monoclinic cobalt nickel silicide (Co5Ni3Si4) [Pm], neutral Si vacancy (V_Si) (site 4 of 4), 24-atom cell, chemical potentials of the pure elements
functional: r²SCAN+rVV10
remark: doubtful: it includes the strain energy of another functional's geometry
energy of formation: 2.17 eV

hexagonal intermetallic VAu3(0001) surface [P6_3/mmc], 4.6 Å slab
functional: r²SCAN
remark: not the ground state
γ_surf: 0.96 J/m²

intermetallic MnFe2Co, thin (11-20)-oriented layer, ~7 Å thick, outermost Mn replaced by Re
functional: PBEsol
remark: doubtful
mean distance to the closest neighbouring atom: 2.365 Å
distance between the outermost atomic planes: 6.163 Å
nearest-neighbour distance from a substitution site to the rest of the slab: 2.366 Å

monoclinic zirconium zinc sulfide (Zr4Zn2S) [C2/m], (100) slab, 8.9 Å slab
functional: PBEsol
γ_surf: 1.93 J/m²

monoclinic Mg2GeSiO6 [P2_1/c]
functional: HSE06
calculated lowest direct bandgap: 6.293 eV

Ni10Sn3 [P63/m], In substituting for Sn, 1 in 6
functional: MACE-MPA-0 (machine-learned potential)
energy of substitution: 0.32 eV

Mg4NiO5 [C2/m], Fe substituting for Ni, 1 in 5
functional: MVS
calculated max. energy gap near E_F: 2.149 eV
calculated E_gap (HOMO-LUMO): 0.070 eV

rhombohedral sodium palladium chloride (Na2PdCl6) [R-3], two-dimensional structure, 1-layer slab
functional: PBEsol
remark: doubtful: it includes the strain energy of another functional's geometry
formation energy: -1.08 eV per atom

tetragonal strontium palladium fluoride (SrPdF4) [I4/mcm], Pb dopant on a Sr site (Pb_Sr), 1/4 substitution
functional: DD-RSH-CAM
calculated E_gap (HOMO-LUMO): 7.554 eV

Pt2AgSe3 [P-3m1], neutral Se-on-Pt antisite (6-fold site), 36-atom cell, from the pure elements
functional: mBEEF
energy of formation: 1.63 eV

cubic intermetallic ZrFeNi4 [F-43m]
functional: WC
average DOS within approximately ±0.4 eV of the Fermi level: 1.150 states/eV per atom
spin polarization near the Fermi level: -57.71 %
maximum local spin moment: 2.726 Bohr magnetons

tetragonal intermetallic FeAu3Al2 [P4/mmm]
functional: PBEsol
total magnetic moment per atom: 0.46 Bohr magnetons per atom